Hf₂Zr₂Se₇Te [No. 6], +1.5% uniaxial deformation along [100]
functional: MACE-MPA-0+D3(BJ) (machine-learned potential)
E_strain: 1.728 meV/atom
uniaxial tensile stress (negative in compression): 1.465 GPa

Au₂Co₂TeO₆ [No. 12], (010)-plane biaxial strain: +4.5%
functional: DFT-r2SCAN
remark: doubtful
E_strain: 35.73 meV/atom

NiAs-type scandium monotelluride, [11̄00], [112̄0] shear strain component = +0.75%
functional: SevenNet-0 (machine-learned potential)
E_strain: 0.066 meV/atom
τ_shear: 0.109 GPa

TiV2Ta3Ge3 [Amm2], +6.75% shear strain between [001] and [100]
functional: PET-OMat-S (machine-learned potential)
E_strain: 23.94 meV/atom
τ_shear: 7.285 GPa

barium gadolinium selenide (BaGd₂Se₃) [No. 12], +1.6% biaxial strain parallel to (100), zero out-of-plane strain
functional: MACE-MPA-0 (machine-learned potential)
E_strain: 5.899 meV/atom
avg. in-plane stress (+ = tension): 2.011 GPa

palladium(II) metaarsenate (PdAs₂O₆) [No. 162], +1% biaxial strain parallel to (101̄0), zero out-of-plane strain
functional: PET-MAD-S 1.6 (machine-learned potential)
E_strain: 2.195 meV/atom
avg. in-plane stress (+ = tension): 3.304 GPa

U-Ni-Zn compound UNi₄Zn [No. 216], (001)-plane biaxial strain: +1.6%
functional: SevenNet-l3i5 (machine-learned potential)
E_strain: 3.185 meV/atom
avg. in-plane stress (+ = tension): 2.324 GPa

Hg₂GeTe₄ [No. 82], (100)-plane biaxial strain: -2%
functional: MACE-MPA-0 (machine-learned potential)
E_strain: 2.547 meV/atom
avg. in-plane stress (+ = tension): -0.593 GPa

Ir-Cu-Ag compound IrCu₄Ag [No. 156], +3% uniaxial deformation along [112̄0]
functional: BEEF-vdW
E_strain: 3.995 meV/atom
uniaxial tensile stress (negative in compression): 3.345 GPa

Fe-Co-Ni compound Fe₄CoNi₁₅ [No. 123], -3% strain along [110], no Poisson relaxation
functional: MEAM (force field)
E_strain: 11.26 meV/atom
uniaxial tensile stress (negative in compression): -11.35 GPa

SrTa2O6 [C2/m], +1.5% biaxial strain in the (100) plane, other dimensions held
functional: SevenNet-l3i5 (machine-learned potential)
E_strain: 4.581 meV/atom
avg. in-plane stress (+ = tension): 3.139 GPa

Ba-Mg-Bi compound Ba₂MgBi₂ [No. 36], -2.4% uniaxial deformation along [010]
functional: PET-OMat-S (machine-learned potential)
E_strain: 2.241 meV/atom
uniaxial tensile stress (negative in compression): -0.724 GPa

ZrTiPd2Si4 [Pm], -1.5% biaxial strain in the (001) plane
functional: PET-OMat-S (machine-learned potential)
E_strain: 4.299 meV/atom
avg. in-plane stress (+ = tension): -2.750 GPa

hafnium(III) nitride (HfN) [No. 189], (0001)-plane biaxial strain: -1.5%
functional: DFT-r2SCAN
E_strain: 9.569 meV/atom
avg. in-plane stress (+ = tension): -8.054 GPa

Zn₃Se₂Te [No. 119], +1% uniaxial deformation along [100]
functional: Stillinger-Weber (force field)
E_strain: 0.764 meV/atom
uniaxial tensile stress (negative in compression): 0.944 GPa

ThZrTiO6 [Cm], -0.8% uniaxial strain along [100]
functional: MACE-MPA-0 (machine-learned potential)
E_strain: 0.414 meV/atom
uniaxial tensile stress (negative in compression): -1.126 GPa

orthorhombic tridymite (silicon(IV) oxide) [No. 20], +2% uniaxial deformation along [100]
functional: DFT-PBEsol
E_strain: 0.509 meV/atom
uniaxial tensile stress (negative in compression): 1.021 GPa

distrontium iridium tetroxide (Sr₂IrO₄) [No. 123], -3% biaxial strain parallel to (100), zero out-of-plane strain
functional: MACE-MPA-0 (machine-learned potential)
E_strain: 19.36 meV/atom
avg. in-plane stress (+ = tension): -6.493 GPa

ZrCoNiZn [F222], -1.5% biaxial strain in the (110) plane
functional: PET-OMat-S (machine-learned potential)
remark: doubtful: it relaxed to a cell whose proportions differ from the given one's by over 8%
E_strain: 1.041 meV/atom
avg. in-plane stress (+ = tension): -0.641 GPa

sodium barium vanadium fluoride (NaBaVF₆) [No. 149], +1% biaxial strain parallel to (0001), zero out-of-plane strain
functional: SevenNet-l3i5 (machine-learned potential)
E_strain: 1.078 meV/atom
avg. in-plane stress (+ = tension): 0.981 GPa

Cd₆S₅Te [No. 146], +1% uniaxial deformation along [11̄00]
functional: Stillinger-Weber (force field)
E_strain: 0.751 meV/atom
uniaxial tensile stress (negative in compression): 0.917 GPa

Nb-Co compound Nb₁₅Co [No. 65], +1.6% uniaxial deformation along [010]
functional: GFN1-xTB (tight binding)
E_strain: 1.877 meV/atom
uniaxial tensile stress (negative in compression): 1.646 GPa

barium calcium ruthenium selenide (Ba₂CaRuSe₆) [No. 87], (001)-plane biaxial strain: -1.2%
functional: SevenNet-0 (machine-learned potential)
E_strain: 2.566 meV/atom
avg. in-plane stress (+ = tension): -1.221 GPa

V-Cr compound V₇Cr₆ [No. 166], (0001)-plane biaxial strain: +1.5%
functional: MACE-MPA-0 (machine-learned potential)
E_strain: 4.890 meV/atom
avg. in-plane stress (+ = tension): 3.988 GPa